Calculated properties

rVV10 predicts that a 2D form of cobalt palladium iodide CoPd5I2 (space group #139) (2 ML) has a workfunction of 4.73 eV.

r²SCAN predicts that a sheet of Ge3Si3P4As2 (remark: doubtful) has a VBM depth below vacuum of 5.75 eV.

GGA-PBE gives a neutral Al vacancy defect (site 2 of 2) in aluminum fluoride (space group #63) (24 atoms per supercell) a net magnetic moment of the simulation cell (spin only) of 3 μB and a max. atomic spin moment ms of 0.448 μB.

GGA-PBEsol predicts that a neutral O vacancy (site 2 of 4) in Hf3ZrO8 (space group P-4m2) (48-atom cell, from the pure elements) has an energy of formation of 5.96 eV.